Simulation summary

compound  case  method  remark  result
fluorine-on-oxygen substitutional defect in amorphous indium-gallium-zinc oxide (In:Ga:Zn molar ratio of 2:1:1)  EF at the CBM, chemical potentials referenced to ½F₂ and ½O₂  r²SCAN  a learned potential made the glass; not checked against measurements; some sites trap no further electrons  site-to-site variation (standard deviation) of ΔHf for the defect with charge +1 0.36 eV
O interstitial in low-density amorphous InGaZnO₄ (5.53 g/cm³)  electron chemical potential at the CBM, ½O₂ as the reservoir  HSE06 (relaxed in HSE06)  a learned potential made the glass; not checked against measurements, and a related check on crystals missed  site-to-site variation (standard deviation) of ΔHf for the defect with charge 0 0.26 eV; site-to-site variation (standard deviation) of ΔHf for the defect with charge -1 0.32 eV; site-to-site variation (standard deviation) of ΔHf for the defect with charge -2 0.42 eV
O vacancy occupied by two H in amorphous In-Ga-Zn oxide with In:Ga:Zn = 10:1:1  EF at the CBM, chemical potentials referenced to ½O₂ and ½H₂  HSE06  a learned potential made the glass; not checked against measurements  site-to-site variation (standard deviation) of ΔHf for the defect with charge +2 0.46 eV; site-to-site variation (standard deviation) of ΔHf for the defect with charge 0 0.39 eV
chlorine substituting for oxygen in amorphous indium gallium oxide with In:Ga = 1:2  EF at the CBM, chemical potentials referenced to ½Cl₂ and ½O₂  r²SCAN  a learned potential made the glass; not checked against measurements; some of its traps are shallow in r2SCAN, and may ionise in a larger cell  site-to-site variation (standard deviation) of ΔHf for the defect with charge -1 0.60 eV
one H atom captured in an O vacancy in a-InGaZnO_x (In:Ga:Zn = 4:2:3)  EF at the CBM, chemical potentials referenced to ½O₂ and ½H₂  r²SCAN  a learned potential made the glass; not checked against measurements  site-to-site variation (standard deviation) of ΔHf for the defect with charge +1 0.26 eV
one H atom captured in an O vacancy in a-InGaZnO_x (In:Ga:Zn = 5:1:6)  EF at the CBM, chemical potentials referenced to ½O₂ and ½H₂  HSE06  a learned potential made the glass; not checked against measurements  site-to-site variation (standard deviation) of ΔHf for the defect with charge +1 0.29 eV
fluorine-on-oxygen substitutional defect in amorphous indium-gallium-zinc oxide (In:Ga:Zn molar ratio of 3:1:1)  EF at the CBM, chemical potentials referenced to ½F₂ and ½O₂  HSE06 (relaxed in HSE06)  a learned potential made the glass; not checked against measurements; the sites that gave a value needn't be typical; some sites trap no further electrons; some of its traps are shallow in r2SCAN, and may ionise in a larger cell  site-to-site variation (standard deviation) of ΔHf for the defect with charge -1 0.65 eV
an O vacancy holding two H in amorphous In-Ga-Zn oxide (In:Ga:Zn = 1:3:2)  Fermi level at the conduction band minimum, against ½O2 and ½H2  DD-PBE0  a learned potential made the glass; not checked against measurements  site-to-site variation (standard deviation) of ΔHf for the defect with charge +2 0.50 eV; site-to-site variation (standard deviation) of ΔHf for the defect with charge 0 0.29 eV
nitrogen-on-oxygen substitutional defect in amorphous indium-gallium-zinc oxide (In:Ga:Zn molar ratio of 1:1:4)  EF at the CBM, chemical potentials referenced to ½N₂ and ½O₂  HISS  a learned potential made the glass; not checked against measurements, and a related check on crystals missed; a single hole may be bound too weakly  site-to-site variation (standard deviation) of ΔHf for the defect with charge 0 0.19 eV
interstitial H in amorphous In-Zn-O with an In/Zn atomic ratio of 1/1  electron chemical potential at the CBM, ½H₂ as the reservoir  r²SCAN  a learned potential made the glass; not checked against measurements; some of its traps are shallow in r2SCAN, and may ionise in a larger cell  site-to-site variation (standard deviation) of ΔHf for the defect with charge -1 0.53 eV; RMS deviation of the formation energy from its site average (q = -1, q = -1 limited to hydride configurations) 0.34 eV
vacant O site in amorphous In–Zn oxide (In:Zn = 1:5)  electron chemical potential at the CBM, ½O₂ as the reservoir  r²SCAN  a learned potential made the glass; not checked against measurements; some of its traps are shallow in r2SCAN, and may ionise in a larger cell  site-to-site variation (standard deviation) of ΔHf for the defect with charge 0 0.21 eV
interstitial F in amorphous In2O3  Fermi level at the conduction band minimum, against ½F2  HSE06 (relaxed in HSE06)  a learned potential made the glass; not checked against measurements  site-to-site variation (standard deviation) of ΔHf for the defect with charge -1 0.30 eV
O vacancy occupied by two H in amorphous In-Ga-Zn oxide with In:Ga:Zn = 1:4:1  EF at the CBM, chemical potentials referenced to ½O₂ and ½H₂  r²SCAN  a learned potential made the glass; not checked against measurements  site-to-site variation (standard deviation) of ΔHf for the defect with charge +2 0.49 eV; site-to-site variation (standard deviation) of ΔHf for the defect with charge 0 0.32 eV
oxygen vacancy (V_O) in amorphous indium gallium zinc oxide with In:Ga:Zn = 1:1:2  electron chemical potential at the CBM, ½O₂ as the reservoir  HISS  a learned potential made the glass; not checked against measurements; some of its traps are shallow in r2SCAN, and may ionise in a larger cell  site-to-site variation (standard deviation) of ΔHf for the defect with charge 0 0.43 eV
one H atom captured in an O vacancy in a-InGaZnO_x (In:Ga:Zn = 2:1:3)  EF at the CBM, chemical potentials referenced to ½O₂ and ½H₂  DD-PBE0  a learned potential made the glass; not checked against measurements; some of its traps are shallow in r2SCAN, and may ionise in a larger cell  site-to-site variation (standard deviation) of ΔHf for the defect with charge -1 0.57 eV
O vacancy holding two H in amorphous In-Ga oxide (In:Ga = 3:1)  EF at the CBM, chemical potentials referenced to ½O₂ and ½H₂  HSE06 (relaxed in HSE06)  a learned potential made the glass; not checked against measurements  site-to-site variation (standard deviation) of ΔHf for the defect with charge +2 0.49 eV; site-to-site variation (standard deviation) of ΔHf for the defect with charge 0 0.26 eV
nitrogen substituting for oxygen in amorphous indium zinc oxide with In:Zn = 5:1  EF at the CBM, chemical potentials referenced to ½N₂ and ½O₂  r²SCAN  a learned potential made the glass; not checked against measurements, and a related check on crystals missed  site-to-site variation (standard deviation) of ΔHf for the defect with charge +1 0.43 eV; site-to-site variation (standard deviation) of ΔHf for the defect with charge -1 0.23 eV
one H atom captured in an O vacancy in a-InGaZnO_x (In:Ga:Zn = 3:1:2)  EF at the CBM, chemical potentials referenced to ½O₂ and ½H₂  HSE06 (relaxed in HSE06)  a learned potential made the glass; not checked against measurements; some of its traps are shallow in r2SCAN, and may ionise in a larger cell  site-to-site variation (standard deviation) of ΔHf for the defect with charge -1 0.53 eV
O vacancy occupied by two H in amorphous In-Ga-Zn oxide with In:Ga:Zn = 1:3:6  EF at the CBM, chemical potentials referenced to ½O₂ and ½H₂  HSE06  a learned potential made the glass; not checked against measurements  site-to-site variation (standard deviation) of ΔHf for the defect with charge +2 0.19 eV; site-to-site variation (standard deviation) of ΔHf for the defect with charge 0 0.38 eV
one H atom captured in an O vacancy in a-InGaZnO_x (In:Ga:Zn = 3:2:1)  EF at the CBM, chemical potentials referenced to ½O₂ and ½H₂  DD-PBE0  a learned potential made the glass; not checked against measurements  site-to-site variation (standard deviation) of ΔHf for the defect with charge +1 0.29 eV
vacant O site in amorphous In–Ga oxide (In:Ga = 1:5)  electron chemical potential at the CBM, ½O₂ as the reservoir  DD-PBE0  a learned potential made the glass; not checked against measurements  site-to-site variation (standard deviation) of ΔHf for the defect with charge +2 0.81 eV; site-to-site variation (standard deviation) of ΔHf for the defect with charge 0 0.35 eV
chlorine substituting for oxygen in amorphous indium zinc oxide with In:Zn = 2:1  EF at the CBM, chemical potentials referenced to ½Cl₂ and ½O₂  HISS  a learned potential made the glass; not checked against measurements; some sites trap no further electrons  site-to-site variation (standard deviation) of ΔHf for the defect with charge +1 0.41 eV
nitrogen substituting for oxygen in amorphous indium zinc oxide with In:Zn = 1:2  EF at the CBM, chemical potentials referenced to ½N₂ and ½O₂  HSE06 (relaxed in HSE06)  a learned potential made the glass; not checked against measurements, and a related check on crystals missed  site-to-site variation (standard deviation) of ΔHf for the defect with charge +1 0.36 eV; site-to-site variation (standard deviation) of ΔHf for the defect with charge 0 0.17 eV; site-to-site variation (standard deviation) of ΔHf for the defect with charge -1 0.28 eV
interstitial H in amorphous Ga2O3  Fermi level at the conduction band minimum, against ½H2  HSE06  a learned potential made the glass; not checked against measurements  site-to-site variation (standard deviation) of ΔHf for the defect with charge +1 0.19 eV; site-to-site variation (standard deviation) of ΔHf for the defect with charge -1 0.35 eV; RMS deviation of the formation energy from its site average (q = -1, q = -1 limited to hydride configurations) 0.37 eV
vacant O site in amorphous In–Ga oxide (In:Ga = 2:1)  electron chemical potential at the CBM, ½O₂ as the reservoir  HSE06 (relaxed in HSE06)  a learned potential made the glass; not checked against measurements  site-to-site variation (standard deviation) of ΔHf for the defect with charge +2 0.65 eV
fluorine-on-oxygen substitutional defect in amorphous indium-gallium-zinc oxide (In:Ga:Zn molar ratio of 2:1:2)  EF at the CBM, chemical potentials referenced to ½F₂ and ½O₂  HSE06  a learned potential made the glass; not checked against measurements; some sites trap no further electrons  site-to-site variation (standard deviation) of ΔHf for the defect with charge +1 0.33 eV
nitrogen-on-oxygen substitutional defect in amorphous indium-gallium-zinc oxide (In:Ga:Zn molar ratio of 2:2:1)  EF at the CBM, chemical potentials referenced to ½N₂ and ½O₂  r²SCAN  a learned potential made the glass; not checked against measurements, and a related check on crystals missed  site-to-site variation (standard deviation) of ΔHf for the defect with charge +1 0.37 eV; site-to-site variation (standard deviation) of ΔHf for the defect with charge -1 0.31 eV
oxygen vacancy (V_O) in amorphous indium gallium zinc oxide with In:Ga:Zn = 2:3:1  electron chemical potential at the CBM, ½O₂ as the reservoir  HSE06  a learned potential made the glass; not checked against measurements  site-to-site variation (standard deviation) of ΔHf for the defect with charge +2 0.77 eV
nitrogen substituting for oxygen in amorphous indium gallium oxide with In:Ga = 1:1  EF at the CBM, chemical potentials referenced to ½N₂ and ½O₂  r²SCAN  a learned potential made the glass; not checked against measurements, and a related check on crystals missed; a single hole may be bound too weakly  site-to-site variation (standard deviation) of ΔHf for the defect with charge 0 0.17 eV